- BiCuSn3Te5 (P3m1): r2SCANh ΔHf -0.22 eV per atom
- MoS2 (P63/mmc): HSE06+D3 ΔHf -0.97 eV per atom; vs lab value: formation enthalpy = -276.1 kJ/mol (molybdenite, C7, 298.15 K)
- InNbO3 (R-3): r2SCAN+rVV10 ΔHf -2.31 eV per atom
- MgBr2 (P-3m1): r2SCAN+rVV10 ΔHf -1.71 eV per atom; vs lab value: formation enthalpy = -524 kJ/mol (298 K)